Computed values

Formula	Symmetry	Functional	Bulk elastic modulus [GPa]
cubic La3ZnO4	P-43m, no. 215	MACE-MPA-0 (machine-learned potential)	79